Calculated properties

Calculations on ReRh<sub>2</sub> (Cmcm) (7.5 GPa) with r²SCAN+SOC yield a volume of 13.6 Å³/atom.